r2SCAN + spin-orbit coupling predicts that monoclinic Mg2TaN3 [C2/c] has a valence spin splitting of 0.00 meV, a valence spin splitting coefficient α of 0.00 eV Å, a conduction spin splitting of 0.00 meV and a conduction spin splitting coefficient α of 0.00 eV Å.